Computed values

Crystal & Symmetry & System & observed & Method & Calculated energy band gap [eV] \\
\hline
GaSb & - & (10-10)-cut slab, about 11 Å thick, with As for the outermost Sb & - & HSE06@PBE & 1.1 \\
rhombohedral Ru2N & R-3m & (11-20) slab, 4.1 Å film & - & DFT-PBE & 0.0 \\
cubic ordered Na0.25Li0.75F & Pm-3m & - & - & GW (G₀W₀@PBEsol) & 12.2 \\
AgAlTe2 & Fdd2 & - & AgAlTe2 (chalcopyrite, I-42d): band gap 2.27 eV (direct) & HSE06@PBE & 2.0 \\
Ba2HfZrO6 & P4/mmm & - & - & r²SCAN+rVV10 & 3.9 \\
rhombohedral BiSbTe3 & R3m & ultrathin sheet, 2 layers & - & optB86b-vdW & 0.5 \\
orthorhombic Ta2W2CN3 & Imm2 & (100) slab, 5.8 Å film & - & DFT-r2SCAN & 0.0 \\
monoclinic NbVC & P21/m & (010) slab, 7.5 Å film & - & optB88-vdW & 0.0 \\